DFT (r2SCAN) gives an O atom (bonded to 1 In, 1 Ga and 1 Zn; 3.99 Å from the defect) at interstitial H (charge +1; as a hydroxyl; nearest metals Zn at 2.4 Å, Zn at 2.6 Å, In at 2.7 Å, Ga at 3.0 Å and In at 3.0 Å) in amorphous InGaZnO4 (cooled at 270 K/ps) (remark: not checked against measurements; a learned potential made the glass; includes a lasting rearrangement of the glass; without the cell's charged background, about 0.2 eV higher per unit of positive charge; with the core hole its sign may differ) an initial-state ΔBE(O 1s) vs. the O mean in the defect-free film of 0.20 eV and an O 1s binding energy shift in the initial-state approximation, relative to the same atom without the defect of 0.23 eV.